Crystal, Case, Theory, Remark, Result
bare TiN(100), "bis(ethylcyclopentadienyl)ruthenium adsorbed on a full inhibitor layer of methanesulfonic acid (bound by MeSO3H → CH3SO3* + ½ H2; 5.6 per nm²), less one molecule per cell,, 1.78 nm² cell", transition-state theory on optB88-vdW//r2SCAN+rVV10, not checked against measurements; with estimated vibrations, Arrhenius Ea for molecular desorption at 250 °C 0.95 eV; log10 of the rate constant for non-dissociative desorption in s⁻¹ at 150 °C 6.9; log10 of the rate constant for non-dissociative desorption in s⁻¹ at 250 °C 9.1; log10 of the rate constant for non-dissociative desorption in s⁻¹ at 350 °C 10.6
amorphous SiO2 with 4.1 OH per nm², "HfCl4 adsorbed on a full inhibitor layer of (dimethylamino)dimethyl(3,3,3-trifluoropropyl)silane (bound by SiMe2(C2H4CF3)(NMe2) + H* → SiC5H10F3* + C2H7N; 2.1 per nm²), less one molecule per cell,, 1.45 nm² cell", rev-vdW-DF2//r2SCAN+rVV10, not checked against measurements; one patch of a glass that a learned potential made; the slab has a lower form, molecular ΔE_ads (negative for binding) -0.71 eV
amorphous HfO₂ surface bearing 6.7 OH groups per nm², "(cyclopentadienyl)tris(dimethylamido)hafnium adsorbed on a full inhibitor layer of octylphosphonic acid (bound by OctPO3H2 + OH* → PC8H17O3* + H* + H2O; 5.0 per nm²), surface cell area 1.19 nm², p = 10 Pa", transition-state theory on rev-vdW-DF2//r2SCAN+rVV10, not checked against measurements; one patch of a glass that a learned potential made; the reference layer relaxed to a lower form; with estimated vibrations, "log10 of the fractional coverage of physisorbed or chemisorbed intact molecules in equilibrium with the gas at 250 °C, not counting reactions -10.6"
W(110) (clean surface), "reaction Hf(OiPr)4 → C12H27HfO4* + H* (by C-H scission; Hf(OiPr)4 = tetraisopropoxohafnium) at a full inhibitor layer of butanethiol (bound by BuSH → C4H9S* + ½ H2; 6.1 per nm²), 1.48 nm² surface unit cell", rev-vdW-DF2//r2SCAN+rVV10, "not checked against measurements; from a constrained structure, not a true saddle; the inhibitors move aside, over an unknown barrier", "transition-state energy relative to the separated reactants 4.25 eV; activation barrier from the adsorbed state 4.89 eV; inhibitor-induced shift in transition-state energy (inhibited minus uninhibited surface, each at its best site) 7.02 eV"